reaction Ru(CH3)Cp(CO)2* → Ru(CH3)Cp(CO)* + CO* on Ru(0001) precovered with 6.3 CH3 per nm², 1.59 nm² surface supercell by RPBE//rev-vdW-DF2 (remark: the layer rearranges into a higher form than its reference, and a lower one may exist; the search may have missed a lower arrangement of the layer) => energy of the transition state less that on the clean surface, both relative to the gas 2.40 eV
the reaction WOF4* → WF4* + O* on Si-terminated tetragonal WSi2(112) precovered with 6.4 Cl per nm², 1.24 nm² cell by rev-vdW-DF2 (remark: this method missed its lab check on clean surfaces' barriers; the layer has a lower arrangement that the search missed; the saddle has no imaginary mode on a rigid slab; the surface itself rearranges; may include a further rebuilding of the surface; it binds differently on the clean surface; the clean surface's value is doubtful) => energy of the transition state less that on the clean surface, both relative to the gas 0.52 eV
reaction Rh(CH₂CHCH₂)₃* + O* → Rh(CH₂CHCH₂)₂* + CH₂CH(CH₂)O* on Rh(211) precovered with 7.9 O per nm², 1.78 nm² surface supercell by optB88-vdW//rev-vdW-DF2 (remark: the same calculation in rev-vdW-DF2 missed its lab check on clean surfaces' barriers; the barrier may be far too high, as the path may not begin at the reactant's lowest pose; the surface itself rearranges; the layer rearranges into a higher form than its reference, and a lower one may exist; only an estimate, as no saddle converged; it binds differently on the clean surface; the clean surface's cell may differ in width; the clean surface's value is doubtful) => energy of the transition state less that on the clean surface, both relative to the gas 4.16 eV
reaction Ir(MeCp)(chd)* → Ir(cyclo[C(CH2)CHCHCHCH])(chd)* + H* on Ir(211) precovered with 7.7 CO per nm², 1.82 nm² cell, chd: 1,3-cyclohexadiene by optB88-vdW//rev-vdW-DF2 (remark: the same calculation in rev-vdW-DF2 missed its lab check on clean surfaces' barriers; it binds differently on the clean surface) => energy of the transition state less that on the clean surface, both relative to the gas 2.21 eV
reaction Mo(CH2CHCH2)Cp(CO)2* → Mo(CH2CHCH2)Cp(CO)* + CO* on Mo(321) precovered with 1.8 (Cp) per nm², 1.67 nm² surface supercell by rev-vdW-DF2 (remark: this method missed its lab check on clean surfaces' barriers; the clean surface was searched harder than the layer) => energy of the transition state less that on the clean surface, both relative to the gas 0.52 eV
dissociation of adsorbed AlCl₃F into adsorbed AlCl₃ and adsorbed F on the Al-terminated (110) surface of Al₃Ta precovered with 8.6 F per nm², 1.4 nm² surface supercell by r2SCAN+rVV10//rev-vdW-DF2 (remark: the same calculation in rev-vdW-DF2 missed its lab check on clean surfaces' barriers; the surface itself rearranges; only an estimate, as no saddle converged; it binds differently on the clean surface) => energy of the transition state less that on the clean surface, both relative to the gas 2.07 eV
reaction Ti(N(CH3)2)2Cl2* → Ti(N(CH3)2)Cl2* + N(CH3)2* on Al-terminated Al3Ti(110) precovered with 5.0 C2H5 per nm², 1.4 nm² surface supercell by r2SCAN+rVV10//rev-vdW-DF2 (remark: the same calculation in rev-vdW-DF2 missed its lab check on clean surfaces' barriers; the barrier may be too high, as the path starts above the reactants' lowest state; the saddle has no imaginary mode on a rigid slab; the program warned about an electronic state; the layer rearranges into a higher form than its reference, and a lower one may exist; it binds differently on the clean surface) => energy of the transition state less that on the clean surface, both relative to the gas 3.24 eV
reaction Cu(hfac)(cod)* → Cu(CF3C(O)CC(CF3)O)(cod)* + H* on Al-terminated θ-CuAl2(001) precovered with 1.6 hfac per nm², 1.83 nm² cell, cod: 1,5-cyclooctadiene, hfac: hexafluoroacetylacetonate by r2SCAN+rVV10//rev-vdW-DF2 (remark: the same calculation in rev-vdW-DF2 missed its lab check on clean surfaces' barriers; the surface itself rearranges; the layer rearranges into a higher form than its reference, and a lower one may exist; the clean surface was searched harder than the layer; it binds differently on the clean surface) => energy of the transition state less that on the clean surface, both relative to the gas 0.49 eV
reaction Mo((CH3)3CN)2(N(CH3)2)2* → Mo((CH3)3CN)(N(CH3)2)2* + (CH3)3CN* on Si-terminated tetragonal MoSi2(112) precovered with 19.4 Mo per nm², 1.65 nm² surface supercell by r2SCAN+rVV10//rev-vdW-DF2 (remark: the same calculation in rev-vdW-DF2 missed its lab check on clean surfaces' barriers; the clean surface was searched harder than the layer; only an estimate, as no saddle converged; the clean surface's value is doubtful) => energy of the transition state less that on the clean surface, both relative to the gas -4.97 eV
the reaction SiH3CH3* → CH3* + SiH3* on Si-terminated NiSi2(111) precovered with 5.2 CH3 per nm², 1.15 nm² cell by optB88-vdW//rev-vdW-DF2 (remark: the same calculation in rev-vdW-DF2 missed its lab check on clean surfaces' barriers; it binds differently on the clean surface) => energy of the transition state less that on the clean surface, both relative to the gas 0.20 eV
reaction SiH3Cl* → SiH2Cl* + H* on Si-terminated PtSi(011) (axes b < a < c) precovered with 4.4 PF3 per nm², 1.58 nm² surface supercell by r2SCAN+rVV10//rev-vdW-DF2 (remark: the same calculation in rev-vdW-DF2 missed its lab check on clean surfaces' barriers; the layer has a lower arrangement that the search missed; counts from the reactant's rearranged layer; the search may have missed a lower arrangement of the layer; the clean surface was searched harder than the layer; the top lies below the separated reactants or products) => energy of the transition state less that on the clean surface, both relative to the gas -0.26 eV
SiH₄* → SiH₃* + H* on NiSi(111), Ni/Si termination, 1.9 OCH(CH3)CH2NMe2 per nm² precoverage, 1.54 nm² cell, dmap: 1-dimethylamino-2-propoxide by rev-vdW-DF2 (remark: this method missed its lab check on clean surfaces' barriers; the layer has a lower arrangement that the search missed; it binds differently on the clean surface; the clean surface's cell may differ in width; the clean surface's value is doubtful) => energy of the transition state less that on the clean surface, both relative to the gas 0.06 eV